r²SCAN predicts that MgO₄Zn₃ (space group P-43m) has a ΔH_mix relative to ZnO (F-43m) and MgO (F-43m) of -8.136 meV/atom.
DFT-LDA gives Mg₃O₄Zn (space group P-43m) a ΔH_mix relative to ZnO (F-43m) and MgO (F-43m) of -8.832 meV/atom.